DFT results

gaseous Rh(allyl) (name: (allyl)rhodium) was studied in ωB97M-V//ωB97X-D3(BJ) (remark: more diffuse functions might bind the anion more), where its contribution of rhodium 5s atomic orbitals to the molecular orbital holding the excess electron in the relaxed anion equals 68 %, its fraction of the excess-electron orbital not spanned by the occupied free-atom shells at the anion equilibrium geometry equals 23 % and its r_rms (added-electron orbital, anion at its optimized geometry) equals 3.1 angstrom.
Within ωB97M-V//ωB97X-D3(BJ), gaseous RhCl (name: rhodium monochloride) (remark: spin-contaminated) is found to have a contribution of rhodium 5s atomic orbitals to the molecular orbital holding the excess electron in the relaxed anion of 60 %, a contribution of rhodium 4d atomic orbitals to the molecular orbital holding the excess electron in the relaxed anion of 38 % and a r_rms (added-electron orbital, anion at its optimized geometry) of 1.9 angstrom.